Calculated properties

| compound | space group | case | theory | median velocity of phonons carrying heat along the worst-conducting direction [km s⁻¹] | median heat-carrier lifetime in the least thermally conductive direction [ps] |
|---|---|---|---|---|---|
| cupric molybdate | P-1 | at a temperature of 600 K | DFT-r2SCAN | 1.5 | 2.0 |
| RbNdO2 | R-3m | at a temperature of 600 K | DFT-r2SCAN | 1.7 | 4.7 |